A neutral Ga vacancy in MgHfRhGa [F-43m] (32-atom cell) was studied in r²SCAN+SOC, where its density of states within about 0.4 eV of the Fermi level equals 0.470 states/eV per atom.
A (10-10)-oriented surface of CrTaN [P31m, no. 157] (slab thickness = 4.4 Å) was studied in r²SCAN, where its mean distance to the nearest neighbour equals 1.955 Å, its distance between the film's outermost nuclei equals 2.987 Å and its shortest distance between two atoms equals 1.934 Å.